DFT results

Crystal; Space group; Theory; Result
Al3 Ba4 K1 Sb1 Zn2; No. 187; r2SCAN meta-GGA; formation energy -0.46 eV atom⁻¹
As3 Na2 Ni3; No. 187; r2SCAN+rVV10; "max. plasma freq. 5.26 eV; plasma frequency anisotropy ωp,max/ωp,mid 3.4"
Ca1 Lu1 Pd2; No. 225; r2SCAN meta-GGA; "⟨σ_abs⟩/V over the 700–1350 nm band for a small sphere in H₂O 3.8 μm² per μm³; ⟨σ_abs⟩/V over the 400–700 nm band for a small sphere in H₂O 39.5 μm² per μm³"
Ba3ONBr; P3m1; HSE06 hybrid DFT; theoretical minimum vertical gap between the valence and conduction bands 1.94 eV
B1 Be2 Cu1 S4; No. 31; r2SCAN meta-GGA; theoretical minimum vertical gap between the valence and conduction bands 2.90 eV
beta-PtO2; Pnnm; G0W0@r2SCAN; smallest vertical gap minus band gap by single-shot GW on r2SCAN orbitals 0.19 eV
H4 Hf1 Ta1; No. 123; DFT (PBEsol); temperature coefficient of resistivity (TCR) due to electron-phonon scattering at 300 K 0.36 % per K
KNaCdO2; C2/c; r2SCAN meta-GGA; atomic volume 17.1 A^3/atom
Sb2SiS3F4; C2; r2SCAN+rVV10; theoretical Kane energy at the minimum direct band gap 0.36 eV
AlSi3C3N; C2221; HSE06 hybrid DFT; theoretical minimum vertical gap between the valence and conduction bands 2.36 eV
N1 Nb2; No. 58; r2SCAN meta-GGA; spin polarization of the current (negative for minority spin) 0.0 %
Co1 Ge3 La1; No. 107; r2SCAN meta-GGA; formation energy -0.57 eV atom⁻¹